Computed values

| Formula | Symmetry | Case | Functional | Remark | Result |
|---|---|---|---|---|---|
| Ba$_2$SrHf$_2$O$_7$ | #139 | - | GW (G0W0 from r2SCAN) | - | calculated widest gap near the Fermi level 5.056 eV; calculated gap between filled and empty levels 5.056 eV |
| double perovskite Ba$_2$MgTeO$_6$ | - | W-for-Te substitution (W$_\text{Te}$), 1 in every 4 substituted | GW (G0W0 from PBEsol) | - | calculated widest gap near the Fermi level 4.751 eV; calculated gap between filled and empty levels 4.751 eV |
| CrCo5 | - | (100) film, about 7 Å thick ({110} on the underlying cubic axes), with Rh for the outermost Co | DFT-PBEsol | doubtful | magnetic moment 0.6 μB per atom |
| BaGa$_2$Al$_4$ | - | slab cut parallel to the (110) plane, roughly 9 angstroms thick, using the ordered phase's crystallographic axes, outermost gallium atoms replaced by germanium | MS-B86bl | - | work function 3.8 eV |